Q: What does r2SCAN give for cubic Ca$_3$IrO$_6$ in Fm$\bar{3}$m (remark: doubtful: a missing or small moment may come from starting with too little spin, or none)?
A: The R at 589 nm is 26.32 %, the refractive index at a wavelength of 589 nm is 2.251 and the optical extinction coefficient at a wavelength of 589 nm is 1.285.

Task: estimate the r2SCAN+D3(BJ) result for alpha-oxygen in C2/m (at 4.5 GPa) (remark: doubtful).
Answer: hole effective mass m$_h$* harmonically averaged over directions 3.251 m_0